We ran PBEsol ΔSCF on r2SCAN+rVV10 geometries on a surface Hf atom (bonded to 4 O, and to 2 F of the adsorbate; 0.9 Å below the adsorbate-free surface's top heavy atom) beside reacted NF3 (split into N (on O) and 3 × F (on Hf)) on clean (001) face of HfO$_{2}$ in the monoclinic phase (adsorbate coverage of 0.95 per nm²) (remark: its lab check passed, but had no case like this; the surface is metastable, as it has a lower form; other products may be lower; less sure for a transition metal in a compound) and found that its XPS chemical shift of Hf 4f7/2 from the substrate component is 0.31 eV.